{"compound": "α-cristobalite SiO2(101) with 4.9 single silanols per nm²", "system": "reaction O-Co(C5H5)* + MeOH → O-Co(OMe)* + CpH (co-reactant's ligand exchange; following O-H* + CoCp2 → O-Co(C5H5)* + CpH; the grafted Co is bonded to one O and one OH of the surface), 1.63 nm² cell", "method": "transition-state theory on r²SCAN+rVV10", "remark": "this method missed its lab check on barriers; a spin crossing wasn't calculated; the products lie above the transition state; the reference surface isn't in its lowest form; the reference surface relaxed to a lower form", "log10 of the rate of crossing the barrier in s⁻¹ (from the gas at 1 Torr, per free site, 100 °C)": 1.2, "log10 of the rate of crossing the barrier in s⁻¹ (from the gas at 1 Torr, per free site, 200 °C)": 1.0, "log10 of the rate of crossing the barrier in s⁻¹ (from the gas at 1 Torr, per free site, 300 °C)": 1.0, "log10 of the rate of crossing the barrier in s⁻¹ (from the gas at 1 Torr, per free site, 400 °C)": 1.0}
{"compound": "Ge(100)-2×1 with both atoms of every dimer capped by a single H", "system": "reaction Ge-H* + WF6 → Ge-F* + WHF5 (ligand's swap with surface hydrogen), 1.28 nm² cell", "method": "transition-state theory on HSE06-D3(BJ)//r²SCAN+rVV10", "remark": "not checked against measurements; a higher saddle may lie on the way; the products lie above the transition state", "log10 of the rate of crossing the barrier in s⁻¹ (from the gas at 1 Torr, per free site, 100 °C)": -7.7, "log10 of the rate of crossing the barrier in s⁻¹ (from the gas at 1 Torr, per free site, 200 °C)": -5.8, "log10 of the rate of crossing the barrier in s⁻¹ (from the gas at 1 Torr, per free site, 300 °C)": -4.6, "log10 of the rate of crossing the barrier in s⁻¹ (from the gas at 1 Torr, per free site, 400 °C)": -3.7, "log10 of the rate constant of crossing the barrier in s⁻¹ (from the adsorbed state, 100 °C)": -2.1, "log10 of the rate constant of crossing the barrier in s⁻¹ (from the adsorbed state, 200 °C)": 0.8}